Simulation summary

## Sr3Fe2CoO9 (P-3m1)
r2SCAN meta-GGA results
length of lattice vector a: 5.385 angstrom
lattice constant c: 6.604 angstrom

## LiMgFeO3 (C2), manganese dopant on an iron site (Mn_Fe), 1/8 substitution
r2SCAN meta-GGA results
total magnetic moment per cell: 1 μ_B
maximum local spin moment: 3.992 μ_B

## ZrNbTi6Si8 (P2/m)
r2SCAN meta-GGA results
electronic DOS in a window of about ±0.4 eV centered on the Fermi energy: 0.552 states/eV per atom

## ordered MgGa1.5Al0.5O4 (C2/m), neutral magnesium-site vacancy (V_Mg), 28 atoms per supercell
DFT-LDA results
calculated largest spacing between adjacent energy levels near the Fermi level: 2.319 eV
calculated energy gap between occupied and unoccupied states: 0.000 eV

## Rb2PdH4 (I4/mmm)
r2SCAN meta-GGA results
remark: doubtful
hole effective mass (harmonic mean over directions): 7.453 m_0

## VRu3Si2 (P4/mmm)
v2-sregTM results
electronic DOS in a window of about ±0.4 eV centered on the Fermi energy: 0.479 states/eV per atom
spin polarisation of the electronic states near the Fermi level: 15.52 %
maximum local spin moment: 0.737 μ_B

## Mo3P (I-42m), selenium dopant on a phosphorus site (Se_P), 25% Se doping
HSE06 hybrid DFT results
electronic DOS in a window of about ±0.4 eV centered on the Fermi energy: 0.555 states/eV per atom

## K6AsBi (P-6m2), (11-20) facet, 14.9 Å slab
r2SCAN meta-GGA results
E_vac − E_CBM: 2.51 eV

## ordered GaAs0.375Sb0.625 (Pm), neutral antimony-site vacancy (V_Sb) (site 1 of 5), 32-atom supercell, referenced to the pure elements
MACE-MPA-0 (machine-learned potential) results
remark: doubtful: a label or description may not fit the structure that was computed
ΔEf: 1.80 eV

## Mg2MnCdS2Te2 (Cm)
HSE12s results
maximum local spin moment: 4.584 μ_B

## GeS2 (Fdd2), tin dopant on a germanium site (Sn_Ge) (site 1 of 2), 1/12 substitution
ωB97X results
calculated largest spacing between adjacent energy levels near the Fermi level: 8.591 eV
calculated energy gap between occupied and unoccupied states: 8.591 eV
measured: undoped GeS2 (phase not stated): band gap = 3.4 eV

## BaYF5 (Immm)
r²SCAN50 results
calculated electronic band gap: 11.86 eV

## CaCu2Al2 (P4/nmm)
DFT (PBEsol) results
electronic DOS in a window of about ±0.4 eV centered on the Fermi energy: 0.467 states/eV per atom

## Sc3AgAl3Ge2 (P-62m), (10-10) facet, 17.5 Å slab
BLYP results
remark: doubtful: it includes the strain energy of another functional's geometry
surface energy γ: 0.66 J/m2

## MgSc4AgZn2 (R-3m)
MACE-MPA-0 (machine-learned potential) results
remark: without LO-TO splitting
top zone-centre optical mode: 250 cm^-1

## Ru5Co7 (P3m1)
BEEF-vdW results
remark: doubtful: it includes the strain energy of another functional's geometry
ΔEf: 0.15 eV per atom